Ag8 As7 In1 Se16 (P-1, No. 2) (spin polarisation off) was studied in r²SCANh, where its volume equals 23 Å³/atom. Within r²SCAN+rVV10, As1 Be2 Ge2 P3 (C2, No. 5) is found to have a volume of 18 Å³/atom. Ni1 Si1 Y2 (P21/m, No. 11) was studied in DFT (r2SCAN), where its volume equals 21 Å³/atom. Within r²SCAN+U, Cd15 Cu32 Mn1 O64 (I-4, No. 82) is found to have a volume of 11 Å³/atom. Ag2 S2 Se1 Si1 (Imm2, No. 44) was studied in r²SCAN+rVV10, where its volume equals 22 Å³/atom. Within DFT-PBEsol, ordered Hf0.5Zr0.5N (R-3m, No. 166) is found to have a volume of 12 Å³/atom. Within DFT (r2SCAN), Nb2BeSi (Amm2) is found to have a volume of 14 Å³/atom. hafnium tin carbide MAX phase was studied in DFT (r2SCAN), where its volume equals 17 Å³/atom.